Simulation summary

r2SCAN+rVV10 with HSE06 band edges run on KMnF₃(111) (Pm-3m)/MoTe₂(0001) (P6₃/mmc) finished: VBO (KMnF₃ relative to MoTe₂) = -1.27 eV, CBO (KMnF₃ relative to MoTe₂) = 2.60 eV
r2SCAN+rVV10 with HSE06 band edges run on ScGe₂(010) (Cmcm)/Ba₃GeO(010) (Pnma) (remark: this method failed a lab check: a barrier's change between two metals on one substrate) finished: n-type Schottky barrier height = 0.666 eV, p-type Schottky barrier height = -0.0854 eV
r2SCAN+rVV10 run on P63/mmc NbSe2(0001) on F-43m YNiSb(110) (remark: this method failed a lab check: work of separation) finished: work of separation = 1.26 J/m2
r2SCAN+rVV10 run on TaRuSb(110) (F-43m) covered by CsBr(110) (Pm-3m), fit 2 finished: work of separation = 0.548 J/m2, shortest distance across the interface = 2.76 Å, interfacial dipole = -2.26 eV
r2SCAN+rVV10 run on Mg(10-11) (P6₃/mmc) covered by Hf₃Si₂(110) (P4/mbm) finished: work of separation = 2.62 J/m2, shortest distance across the interface = 2.91 Å, ΔΦ (Hf₃Si₂ relative to Mg) = 0.261 eV
r2SCAN+rVV10 with HSE06 band edges run on KLaTe₂(11-20) (R-3m)/La₂O₂Se(01-11) (P-3m1) finished: VBO (KLaTe₂ relative to La₂O₂Se) = 0.664 eV, CBO (KLaTe₂ relative to La₂O₂Se) = -0.638 eV
r2SCAN+rVV10 with HSE06 band edges run on ZnGa₂O₄(110) (Fd-3m)/AlSb(110) (F-43m) finished: VBO (ZnGa₂O₄ relative to AlSb) = -3.49 eV, CBO (ZnGa₂O₄ relative to AlSb) = -0.624 eV
r2SCAN+rVV10 run on Imm2 Cu2SnTe3(010) on I-42m Cu2CdGeTe4(110) finished: shortest distance across the interface = 2.50 Å, interfacial dipole = -0.145 eV
r2SCAN+rVV10 run on ZnGeAs₂(101) (I-42d) covered by AuSn(10-10) (P6₃/mmc) finished: shortest distance across the interface = 2.51 Å, interfacial dipole = -0.207 eV
r2SCAN+rVV10 run on CaSe(100) (Fm-3m) covered by CsAgO(110) (I4/m) finished: work of separation = 0.374 J/m2, shortest distance across the interface = 2.32 Å, interfacial dipole = -1.91 eV
r2SCAN+rVV10 run on ZrPtGe(101) (Pnma) covered by Mg(10-10) (P6₃/mmc) finished: work of separation = 2.55 J/m2, shortest distance across the interface = 2.59 Å, ΔΦ (Mg relative to ZrPtGe) = -0.973 eV
r2SCAN+rVV10 run on V(110) coating on TiO₂(110) (brookite structure) finished: interface distance d_int = 1.09 Å